Crystal  Space group  Case  Theory  Phonon frequency below which 50% of the heat is carried for a grain size of 100 nm [cm^-1]  Phonon frequency below which 90% of the heat is carried for a grain size of 100 nm [cm^-1]
TiMnIrSi  F-43m  at 600 K  r2SCAN  109  303
Sr$_{4}$OBr$_{6}$  P6$_{3}$mc, no. 186  at a temperature of 600 K  r2SCAN+rVV10  29  109
dolomite (CaMg(CO$_{3}$)$_{2}$)  -  at a temperature of 600 K  r2SCAN  104  262
Cs2MoSe4  Pnma  at 300 K  r2SCAN+rVV10  21  46
MgSi(BO3)2  R-3  at 600 K  r2SCAN  186  441
MnThTe$_{3}$  Cmcm, no. 63  at a temperature of 300 K  r2SCAN+rVV10  45  110
FeAsP  Pmn21  at 300 K  r2SCAN  162  300
YPS  Pnma  at 300 K  r2SCAN  96  187
ordered FeSe$_{0.5}$S$_{0.5}$  P4mm, no. 99  at a temperature of 300 K  r2SCAN+rVV10  56  152
Ga$_{2}$CrS$_{4}$  P$\bar{1}$, no. 2  at a temperature of 600 K  r2SCAN+rVV10  79  131
DyWB$_{4}$  Pbam, no. 55  at a temperature of 300 K  r2SCAN  107  192
α-CoV$_{2}$O$_{6}$  -  at a temperature of 600 K  r2SCAN+U  136  726
BaAg$_{2}$SnSe$_{4}$  I222, no. 23  at a temperature of 300 K  r2SCAN+rVV10  26  90
Li$_{7}$NbO$_{6}$  R3, no. 146  at a temperature of 300 K  r2SCAN  87  194
ordered CaTe$_{0.2}$Se$_{0.8}$  I4/m, no. 87  at a temperature of 600 K  r2SCAN+rVV10  76  126
ZnInGeAs$_{3}$  Cm, no. 8  at a temperature of 300 K  r2SCAN+rVV10  59  132